First-principles data

* BaScRhO6 in P-31c, -3% biaxial strain in the (0001) plane: r2SCAN a 5.183 Å, c-axis length 11.72 Å, crystal density 4.642 g/cm3, average distance from each atom to its closest neighbor 1.998 Å, shortest Rh–neighbor distance in the first coordination shell 1.895 Å, longest Rh–X distance (X = first-shell neighbor) 1.895 Å
* IrSbTe in P213, +2% biaxial strain in the (111) plane: HSE06 a 6.460 Å, crystal density 10.89 g/cm3, average distance from each atom to its closest neighbor 2.661 Å, shortest Ir–neighbor distance in the first coordination shell 2.644 Å, longest Ir–X distance (X = first-shell neighbor) 2.716 Å, lattice strain perpendicular to the (111) planes -1.381 %; vs experiment: unstrained IrSbTe (pyrite type, P213): a = 6.397 Å (298 K, ordered), density = 11.2 g/cm³ (298 K, ordered, X-ray density)
* MoS2 in R-3m: r2SCAN+rVV10 a 3.194 Å, c-axis length 19.93 Å, crystal density 4.529 g/cm3, average distance from each atom to its closest neighbor 2.418 Å; vs experiment: MoS2 (molybdenite, P63/mmc): density = 5.06 g/cm³
* NaScPb2O6 in R3: PBEsol a 5.598 Å, c-axis length 14.75 Å, crystal density 7.197 g/cm3, average distance from each atom to its closest neighbor 2.135 Å
* Pb3Sn2Se5 in I4/mmm, -0.5% biaxial strain in the (001) plane: r2SCAN a 4.306 Å, c-axis length 30.62 Å, crystal density 7.335 g/cm3, average distance from each atom to its closest neighbor 3.024 Å, shortest Se–neighbor distance in the first coordination shell 2.995 Å, longest Se–X distance (X = first-shell neighbor) 3.148 Å
* Mn2IrRh2PtAl2 in P-4m2, P-4m2 order with 33% unlike pairs: r2SCAN a 4.273 Å, c-axis length 6.058 Å, crystal density 11.37 g/cm3, average distance from each atom to its closest neighbor 2.608 Å
* SnGeCSi5 in P222, +1.5% uniaxial strain along [001]: r2SCAN a 5.245 Å, lattice parameter b 5.333 Å, c-axis length 5.464 Å, crystal density 3.736 g/cm3, average distance from each atom to its closest neighbor 2.180 Å, shortest Si–neighbor distance in the first coordination shell 2.031 Å
* ScV2Si4 in I4/mmm, at 8 GPa: r2SCAN a 6.113 Å, c-axis length 4.922 Å, crystal density 4.680 g/cm3, average distance from each atom to its closest neighbor 2.446 Å, average distance from the Si site to its 9 nearest neighbors 2.534 Å
* γ''-NbNi3 in I4/mmm, -2% uniaxial strain along [001]: r2SCAN a 3.631 Å, c-axis length 7.270 Å, crystal density 9.320 g/cm3, average distance from each atom to its closest neighbor 2.568 Å, shortest Ni–neighbor distance in the first coordination shell 2.568 Å, longest Ni–X distance (X = first-shell neighbor) 2.569 Å; vs experiment: unstrained NbNi3 (γ'' (body-centred tetragonal), I4/mmm): a = 3.624, c = 7.406 Å
* CsCl-type TiRu, -0.75% uniaxial strain along [111]: r2SCAN a 3.067 Å, crystal density 8.571 g/cm3, average distance from each atom to its closest neighbor 2.639 Å, shortest Ru–neighbor distance in the first coordination shell 2.639 Å, longest Ru–X distance (X = first-shell neighbor) 2.662 Å, average strain perpendicular to the loading direction 0.245 %; vs experiment: unstrained TiRu (CsCl type, Pm-3m): a = 3.06 Å
* NbNiSi in Pnma: r2SCAN a 6.212 Å, lattice parameter b 3.667 Å, c-axis length 7.047 Å, crystal density 7.435 g/cm3, average distance from each atom to its closest neighbor 2.399 Å, closest interatomic contact involving nickel 2.284 Å
* Cs3Na3Bi2 in P3m1: HSE06 a 5.697 Å, c-axis length 13.17 Å, crystal density 3.973 g/cm3, average distance from each atom to its closest neighbor 3.504 Å